Computed values

compound & symmetry & functional & lattice constant a [Å] & lattice constant b [Å] & unit cell dimension c [Å] & mass per unit volume [g cm⁻³] & mean NN distance [Å] & average interlayer spacing [Å] & experiment \\
\hline
PbSnS$_2$ & Amm2 & r2SCAN+rVV10 & 4.146 & 4.101 & 11.64 & 6.544 & 2.636 & 5.821 & PbSnS2 (teallite, GeS type, Pnma): density = 6.501 g/cm³ (298 K, X-ray diffraction) \\